Calculations on the gas-phase dissociative ionization e⁻ + GaMe2(NMe2) → GaMe2 + NMe2⁺ (rearranged) + 2 e⁻ with ωB97M-V//ωB97X-D3(BJ) (remark: not checked against measurements) yield a thermochemical threshold energy at 0 K of 9.15 eV.

With HSE06-D3(BJ)//r2SCAN+rVV10, we obtain for the reaction O-H* + WF6 → O-WF5* + HF (first ligand exchange) on chlorinated α-Al2O3 (0001) surface with 5.1 terminal Cl and 5.1 bridging OH per nm² (1.37 nm² cell) (remark: not checked against measurements) a reaction energy (from the separated reactants to the separated products, at the best site found) of 1.41 eV.

With DFT-r2SCAN, we obtain for a Zn atom (bonded to 4 O at 1.93 to 2.00 Å) in non-crystalline Ga-Zn oxide of metal composition Ga:Zn = 1:5 (defect-free, quenched sample 4) (remark: such values missed their lab check; a learned potential made the glass) a quadrupole coupling C_Q of ⁶⁷Zn of -16.1 MHz and a field-gradient asymmetry η of 0.78.

Calculations on F on O's site next to a vacancy of O in α-SnO (space group P4/nmm) (charge +1, atom: Sn with 2 O at 2.16 to 2.24 Å and 1 F at 2.43 Å, 2.2 Å from the defect) with r2SCAN ΔSCF (remark: such values missed their lab check, which had only other elements) yield a core-level Sn 3d binding-energy shift (relative to the perfect crystal) of -0.18 eV, an initial-state part of the Sn 3d shift (relative to the perfect crystal) of 0.33 eV and a final-state (screening) part of the Sn 3d shift (relative to the perfect crystal) of -0.51 eV.

With RPBE ΔSCF on r2SCAN+rVV10 geometries, we obtain for a Cl atom (in Cl4Ta; bonded to Ta, and to Pt of the surface; one of 2 alike) of the adsorbed product of the step TaCl5 → TaCl4* + Cl* on adsorbate-free Pt (111) facet (coverage 0.94 per nm²) (remark: not checked against measurements; the program warned about the relaxation's electronic state; the product may have lower forms) a core-level Cl 2p3/2 binding-energy shift (relative to Cl bonded to Ta in gaseous TaCl5, a mean over 5 such atoms, after adding the adsorbate-free surface's work function) of -2.32 eV.

Calculations on (01-11) cleavage of SiO2 (space group P3_121) (α-quartz structure, cut between atomic planes 0.94 Å apart, with O outermost on both sides) with r2SCAN+rVV10 on r2SCAN geometries (remark: not checked against measurements; the slab may have begun to change phase, so it may depend on the thickness; the clean faces are a reconstruction, which may need heat to form; may depend on the slab's thickness; the indices depend on the axes' setting, which may be turned 180° about c from the usual one) yield a relaxed work of separation (both faces together, in the 1×1 cell) of 2.56 J/m².

With DFT-r2SCAN, we obtain for a Ga atom (bonded to 4 O; 3.86 Å from the defect) at interstitial H (charge -1; as a hydroxyl; nearest metals Zn at 2.3 Å, Ga at 2.4 Å, Ga at 2.5 Å, Zn at 2.6 Å and Ga at 3.3 Å) in non-crystalline Ga-Zn oxide of metal composition Ga:Zn = 2:1 (remark: such values missed their lab check; a learned potential made the glass; it may ionize in a larger cell; metals trap two of the electrons) a quadrupole coupling C_Q of ⁷¹Ga of 26.9 MHz and a field-gradient asymmetry η of 0.38.

Calculations on a substitutional bromine impurity at the oxygen site in monoclinic Ga2O3 (charge +2, spin 1/2, on the O site with 3 Ga at a mean 1.91 Å, about C1 symmetry, nucleus: O with 3 Ga at 1.85 to 1.92 Å, 2.82 Å from the atom with the most spin) with DFT-HSE06 (remark: this charge is never the stable one) yield an isotropic ¹⁷O hyperfine coupling a of -6.46 MHz, an axial ¹⁷O hyperfine coupling b (A∥ = a + 2b) of -5.10 MHz, a quadrupole coupling eQVzz/h of ¹⁷O of 6.88 MHz, a field-gradient asymmetry η of 0.20, a net spin on the atom (in its Voronoi cell) of 0.027 electrons and a net s spin on the atom (in its PAW sphere) of 0.001 electrons.

With transition-state theory on rev-vdW-DF2//r2SCAN+rVV10, we obtain for the etch step (*Ge)3Ge(OH) + H2O(g) + H2O(g) → (*Ge)2Ge(OH)2 + *GeH + H2O(g) (H2O breaking the Ge-Ge back bond, with a second H2O as the proton's relay) on Ge(111), with one H on each top Ge atom (1.25 nm² cell) (remark: r2SCAN+rVV10 missed its lab check on barriers) a log10 of the rate constant of crossing the barrier in s⁻¹ (from the adsorbed state, 25 °C) of -28.9, a log10 of the rate constant of crossing the barrier in s⁻¹ (from the adsorbed state, 250 °C) of -11.8 and a log10 of the rate constant of crossing the barrier in s⁻¹ (from the adsorbed state, 600 °C) of -2.6.

With r2SCAN+rVV10, we obtain for a free-standing (112) film of 8 cation layers cut from tetragonal (P42/nmc) Hf0.5Zr0.5O2 (indexed on a 3.6 × 3.6 × 5.2 Å cell, Hf and Zr in alternate planes, with 1 NH3 taken up on each face per 37 Å² cell) (remark: not checked against measurements; it may have no barrier to the lower form; sensitive to the arrangement of H; only metastable) a spacing between cation layers 7 and 8 (counted from the face with the higher vacuum level) of 1.660 Å.

Calculations on a Zn atom (bonded to 4 O; 3.27 Å from the defect) at an O vacancy holding one H (charge -1; as H on metal; the missing O was bonded to 2 In and 2 Zn; nearest metals Zn at 1.8 Å, Zn at 1.9 Å, In at 2.4 Å, In at 3.1 Å and Zn at 3.5 Å) in amorphous oxide with a metal composition of In:Ga:Zn = 2:1:3 with LAK on r2SCAN geometries (remark: such values missed their lab check; a learned potential made the glass; the structure isn't a minimum in HSE06; it may ionize in a larger cell; metals trap two of the electrons, and in HSE06 such forms are almost never as stable as charge +1) yield a quadrupole coupling C_Q of ⁶⁷Zn of 22.3 MHz.

With rev-vdW-DF2, we obtain for an ordered monolayer of the alcohol C10H5F17O (R-OH → RO* + H*, R = 1H,1H,2H,2H-perfluorodecyl, H* on a surface anion) on bare GaN(10-10) surface (2.43 molecules per nm², 2 per cell) (remark: not checked against measurements) a reaction energy per molecule (from the uncoated surface and the gas, negative if favourable) of -3.05 eV and a reaction energy per area (from the uncoated surface and the gas, negative if favourable) of -7.4 eV/nm².